First-principles data

The (0 1 0) surface plane of Pb₃SnSe₄ (lead tin selenide) (C2/m) (8.6 Å thick film) was studied in HISS+SOC, where its electron affinity χ equals 3.84 eV. The (0 0 1) surface plane of KAlS₂ (potassium aluminum sulfide) (C2/c) (7.6 Å thick film) was studied in LDA, where its electron affinity χ equals 2.58 eV. A free-standing 2D crystal of BiCO₃ (R3̄m) (2 layers thick) was studied in HISS, where its electron affinity χ equals 2.64 eV. Within TM, the (100) surface of Mg2CdZn2Te5 (I-4m2) (4.4 Å film) is found to have an electron affinity χ of 3.21 eV. Within optB88-vdW, the (1 1 0) surface plane of CsAuC₂ (cesium gold carbide) (P4/mmm) (16.7 Å thick film) is found to have an electron affinity χ of 2.98 eV. The (0 0 1) surface plane of NaO₄S (P1̄) (5.8 Å thick film) was studied in r2SCAN+D3(BJ), where its electron affinity χ equals 3.05 eV. The (112̄0) surface plane of Tl₂MnSnCl₆ (thallium manganese tin chloride) (R3̄) (14.8 Å thick film) was studied in r²SCAN (remark: not the ground state), where its electron affinity χ equals 3.28 eV. A neutral C vacancy (V_C) (site 1 of 2) in a sheet of B₂C₈N₈Zn (simulation box of 19 atoms) was studied in HSE (remark: doubtful), where its electron affinity χ equals 5.01 eV.